According to r2SCAN+rVV10, a rearranged OH-bearing amorphous Ta2O5 slab with 0.8 Br atoms per nm² in place of OH (1.27 nm² cell) (remark: from a provisional projection; one patch of a glass that a learned potential made; the starting surface has a lower form) has a mean Br-Ta ICOHP for added bromine bonded to 1 Ta of -3.57 eV and a mean BO(Br–Ta) by ICOBI, added Br bonded to 1 Ta of 0.63.